Zr3TiIn4Si6Te2 in Pm was studied in r2SCAN+rVV10, where its V/N equals 21.1 Å³ per atom.
Within DFT (PBEsol), cubic La₃Pd₂₀Ge₆ in Fm3̄m is found to have a V/N of 16.6 Å³ per atom.
Within r2SCAN meta-GGA, triclinic Ca₈Al₃ in P1 is found to have a V/N of 32.1 Å³ per atom.
Within r2SCAN+rVV10, K2BeGeTe4 in I-42m is found to have a V/N of 30.3 Å³ per atom.
KPt2Te3 in R-3m was studied in r2SCAN+rVV10, where its V/N equals 29.3 Å³ per atom.
monoclinic K₅NbO₅ in C2/c was studied in r2SCAN meta-GGA, where its V/N equals 18.5 Å³ per atom.
Within r2SCAN meta-GGA, Cu3WAsSe3 in R3m is found to have a V/N of 21.9 Å³ per atom.
Within r2SCAN meta-GGA, rhombohedral AgRhO₃ in R3̄ is found to have a V/N of 12.2 Å³ per atom.
Within r2SCAN meta-GGA, cubic PdIn₂ in Im3̄m is found to have a V/N of 20.9 Å³ per atom.
RuRhGe3 in P-4c2 was studied in r2SCAN meta-GGA, where its V/N equals 15.5 Å³ per atom.
Within HSE06 hybrid DFT, Ba3Mg2Cu2P4 in P-3m1 is found to have a V/N of 24.2 Å³ per atom.
monoclinic TaNb₄S₄ in Cm (non-spin-polarized) was studied in r2SCAN meta-GGA, where its V/N equals 17.2 Å³ per atom.
rhombohedral LaAgO₂ in R3̄m was studied in r2SCAN meta-GGA, where its V/N equals 19.4 Å³ per atom.
Within r2SCAN meta-GGA, Zn2NHF2 in Cc is found to have a V/N of 13.1 Å³ per atom.
Within r2SCAN meta-GGA, trigonal Ti₇Si₃N₉ in P3m1 is found to have a V/N of 10.5 Å³ per atom.
Within r2SCAN meta-GGA, tetragonal Hf₂N₂Po in I4/mmm is found to have a V/N of 17.8 Å³ per atom.